amorphous InGaZnO4 of low density (5.24 g/cm³), O atom (bonded to 3 In; 3.62 Å from the defect) at interstitial H (charge -1; as H on metal; nearest metals In at 1.9 Å, In at 2.1 Å, Ga at 3.1 Å, Ga at 3.1 Å and Zn at 3.4 Å) / HSE06 on r2SCAN geometries (remark: such values missed their lab check; a learned potential made the glass; usually not the lowest form at this charge) / C_Q(¹⁷O) 5.46 MHz
amorphous In-Ga-O with In:Ga = 1:1, O atom (bonded to 1 In and 2 Ga; 3.75 Å from the defect) at an O vacancy holding one H (charge -1; as H on metal; the missing O was bonded to 4 In; nearest metals In at 2.1 Å, In at 2.3 Å, In at 2.3 Å, In at 2.6 Å and Ga at 3.1 Å) / r2SCAN meta-GGA (remark: such values missed their lab check; a learned potential made the glass; it may ionize in a larger cell; metals trap two of the electrons, and in HSE06 such forms are almost never as stable as charge +1) / C_Q(¹⁷O) 5.16 MHz / η (EFG) 0.31
amorphous In-Zn oxide (In:Zn = 1:3), O atom (bonded to 2 In and 2 Zn; 3.12 Å from the defect) at an O vacancy (charge +2; the missing O was bonded to 3 In and 1 Zn; nearest metals Zn at 1.7 Å, In at 2.6 Å, In at 2.7 Å, In at 2.8 Å and Zn at 3.2 Å) / LAK on r2SCAN geometries (remark: such values missed their lab check; a learned potential made the glass; includes a lasting rearrangement of the glass) / C_Q(¹⁷O) 1.81 MHz
amorphous mixed oxide of indium, gallium and zinc in the atomic proportions 3:1:2, O atom (bonded to 2 Ga and 1 Zn at 1.84 to 2.02 Å), defect-free, melt-quenched sample 6 / r2SCAN meta-GGA (remark: such values missed their lab check; a learned potential made the glass) / C_Q(¹⁷O) -3.00 MHz / η (EFG) 0.83
amorphous mixed oxide of indium, gallium and zinc in the atomic proportions 2:1:3, O atom (bonded to 1 Ga and 3 Zn; 3.42 Å from the defect) at an O vacancy (charge 0; the missing O was bonded to 1 In and 2 Zn; nearest metals In at 1.2 Å, Zn at 2.3 Å, Zn at 2.4 Å, In at 3.0 Å and Zn at 3.1 Å) / HSE06 on r2SCAN geometries (remark: such values missed their lab check; a learned potential made the glass; includes a lasting rearrangement of the glass) / C_Q(¹⁷O) 3.70 MHz
amorphous Ga-Zn-O with Ga:Zn = 1:1, O atom (bonded to 4 Zn; 3.26 Å from the defect) at an O vacancy (charge 0; the missing O was bonded to 2 Ga and 2 Zn; nearest metals Zn at 1.7 Å, Ga at 1.8 Å, Ga at 1.8 Å, Zn at 2.6 Å and Zn at 3.1 Å) / r2SCAN meta-GGA (remark: such values missed their lab check; a learned potential made the glass) / C_Q(¹⁷O) 1.59 MHz / η (EFG) 0.53
amorphous mixed oxide of indium, gallium and zinc in the atomic proportions 10:1:1, O atom (bonded to 3 In; 3.32 Å from the defect) at an O vacancy holding one H (charge -1; as H on metal; the missing O was bonded to 4 In; nearest metals In at 1.7 Å, In at 1.9 Å, In at 2.2 Å, In at 3.1 Å and In at 3.7 Å) / HSE06 on r2SCAN geometries (remark: such values missed their lab check; a learned potential made the glass; it may ionize in a larger cell; metals trap two of the electrons, and in HSE06 such forms are almost never as stable as charge +1) / C_Q(¹⁷O) 5.32 MHz
amorphous In-Ga oxide (In:Ga = 3:1), O atom (bonded to 4 In; 3.09 Å from the defect) at an O vacancy holding two H (charge 0; as two H on metals; the missing O was bonded to 3 In; nearest metals In at 1.9 Å, In at 2.1 Å, In at 2.1 Å, In at 3.7 Å and In at 3.7 Å) / r2SCAN meta-GGA (remark: such values missed their lab check; a learned potential made the glass) / C_Q(¹⁷O) -1.54 MHz / η (EFG) 0.84
amorphous In-Zn-O with In:Zn = 1:1, O atom (bonded to 1 In and 3 Zn at 1.95 to 2.13 Å), defect-free, melt-quenched sample 4 / LAK on r2SCAN geometries (remark: such values missed their lab check; a learned potential made the glass; the sign means little, as η is near 1) / C_Q(¹⁷O) -2.56 MHz
amorphous mixed oxide of indium, gallium and zinc in the atomic proportions 1:1:2, O atom (bonded to 1 Ga and 2 Zn at 1.82 to 1.95 Å), defect-free, melt-quenched sample 4 / r2SCAN with semicore states (remark: such values missed their lab check; a learned potential made the glass) / C_Q(¹⁷O) 4.39 MHz
amorphous In-Ga-Zn oxide (In:Ga:Zn = 3:1:1), O atom (bonded to 1 In and 2 Ga at 1.82 to 2.13 Å), defect-free, quenched sample 1 / LAK on r2SCAN geometries (remark: such values missed their lab check; a learned potential made the glass) / C_Q(¹⁷O) 3.45 MHz
a-Ga2O3, O atom (bonded to 3 Ga at 1.83 to 2.01 Å), defect-free, melt-quenched sample 4 / r2SCAN meta-GGA (remark: such values missed their lab check; a learned potential made the glass) / C_Q(¹⁷O) 6.21 MHz / η (EFG) 0.21
amorphous In-Ga-O with In:Ga = 1:2, O atom (of a hydroxyl; neighbours Ga at 1.97 Å (which has 5 O), Ga at 1.99 Å (6 O); H at 0.970 Å; 0.97 Å from the defect) at interstitial H (charge +1; as a hydroxyl; nearest metals Ga at 2.5 Å, Ga at 2.5 Å, Ga at 2.7 Å, Ga at 3.3 Å and Ga at 3.5 Å) / HSE06 on r2SCAN geometries (remark: such values missed their lab check; a learned potential made the glass) / C_Q(¹⁷O) -6.17 MHz / η (EFG) 0.41
amorphous mixed oxide of indium, gallium and zinc in the atomic proportions 5:1:6, O atom (bonded to 1 In and 3 Zn at 1.97 to 2.19 Å), defect-free, melt-quenched sample 2 / LAK on r2SCAN geometries (remark: such values missed their lab check; a learned potential made the glass) / C_Q(¹⁷O) 2.63 MHz
amorphous In-Zn-O with In:Zn = 5:1, O atom (bonded to 3 In and 1 Zn at 2.07 to 2.20 Å), defect-free, melt-quenched sample 1 / r2SCAN with semicore states (remark: such values missed their lab check; a learned potential made the glass) / C_Q(¹⁷O) 3.94 MHz